First-principles data

| compound | space group | functional | net magnetization [μB per atom] | experimental value |
|---|---|---|---|---|
| Fe4O5 | Cmcm | r2SCAN+U | 0.00 | - |
| CaTi(BO3)2 | R-3 | r2SCAN | 0.00 | - |
| pyrochlore Y2Ti2O7 | Fd-3m | r2SCAN | 0.00 | - |
| MgHfO3 | R-3 | HSE06 | 0.00 | - |
| Sc2In4O9 | P-3c1 | r2SCAN | 0.00 | - |
| Y3Ni3Ga8 | Immm | PBEsol | 0.00 | - |
| Cu2InGaTe4 | I-4 | r2SCAN | 0.00 | - |
| KAgSe2 | Pmmm | r2SCAN+rVV10 | 0.00 | - |
| SrMg5P4 | P-3m1 | r2SCAN+rVV10 | 0.00 | - |
| CrTi2O5 | C2/c | HSE06 | 0.25 | - |
| beta-MoB | Cmcm | r2SCAN | 0.00 | - |
| Pd7Zn | Fm-3m | r2SCAN | 0.00 | - |
| HfTi5C5 | C2/m | r2SCAN | 0.00 | - |
| ZnTiNb2O8 | P2 | r2SCAN+rVV10 | 0.00 | - |
| Ti6GaC4 | Cmcm | r2SCAN | 0.00 | - |
| cubic Laves phase ZrFe2 | - | r2SCAN | 1.19 | saturation moment per atom = 1.07 μB (C15, 4.2 K) |
| MnCo | P4/mmm | revTPSS | 0.00 | - |
| K2LiSb | Cmcm | r2SCAN+rVV10 | 0.00 | - |
| double perovskite lanthanum magnesium titanate | - | r2SCAN | 0.00 | - |
| Ba3Ti4O9 | R-3m | HSE06 | 0.00 | - |
| Na2Li | P4/nmm | r2SCAN | 0.00 | - |
| PbSiF6 | R-3 | r2SCAN | 0.00 | - |
| In2AlAs3 | Cc | r2SCAN | 0.00 | - |
| barium hexafluorosilicate | R-3m | r2SCAN | 0.00 | - |